With r²SCAN+SOC, we obtain for antimony incorporated on the tellurium sublattice (Sb_Te) in a sheet of ordered HfS1.5Te0.5 (1 in 6) a workfunction of 5.2 eV.

Calculations on the (110) surface of CaAg2In (Fm-3m) (4.9 Å film) with r²SCAN+D3(BJ)-ATM (remark: doubtful) yield a workfunction of 3.1 eV.

Calculations on the (100) surface of CaZn2Al2 (I4/mmm) (8.2 Å film) with PBEsol (remark: doubtful) yield a workfunction of 4.0 eV.

With HSE06, we obtain for the tetragonal Pd1 V1(001) surface (P4/nmm, tetragonal) (5.9 Å film) a workfunction of 4.9 eV.

Calculations on the (001) surface of Sr3Au2Sn2 (C2/m) (7.6 Å film) with r²SCAN+D3(BJ)-ATM yield a workfunction of 3.2 eV.

Calculations on the (110) surface of Sr6GeN2 (C2/m) (9.5 Å film) with HSE12s yield a workfunction of 2.4 eV.

Calculations on the tetragonal Au1 Ta1 W1(100) surface (P4/nmm, tetragonal) (8.2 Å film) with r2SCAN yield a workfunction of 4.2 eV.

Calculations on the monoclinic Co1 Cu3(010) surface (C2/m, monoclinic) (4.9 Å film) with HSE06 yield a workfunction of 4.2 eV.